First-principles data

compound; space group; system; method; computed gap between filled and empty levels [eV]
In6AlAs4Sb3; R3m; neutral In vacancy (site 1 of 6), 42-atom cell; HSE; 0.000